Computed values

With r²SCAN, we obtain for B8 Cr1 Rh18 Zn10 (P4/mbm, tetragonal) a net spin moment of 0.00 μB per atom.
With r2SCAN+U, we obtain for Cu6 Mn9 O20 (P-1, triclinic) a net spin moment of 0.83 μB per atom.
Calculations on a (011)-oriented surface of Ge2 Ni1 Pt1 (P2_1/m, monoclinic) with RPA, on RPBE's structures yield a ΔE_H* (RPA) of -0.30 eV, a CO adsorption energy (RPA) of -0.56 eV and an E_ads(H) − E_ads(CO) (RPA) of 0.26 eV.
Calculations on InGaTe (Cmcm) with r2SCAN+rVV10 yield a shear elastic modulus of 16 GPa and a Young's modulus (Y) of 42 GPa.